At the rev-vdW-DF2 level, a (11-20)-oriented surface of rhombohedral RbLi2YCl6 (space group R-3, #148) (9.7 Å film) shows an electron affinity (EA) of 3.0 eV.
According to DFT (r2SCAN), a (10-10)-oriented surface of hexagonal Zn3Se2Te (space group P63mc, #186) (7.1 Å film) has an electron affinity (EA) of 3.6 eV.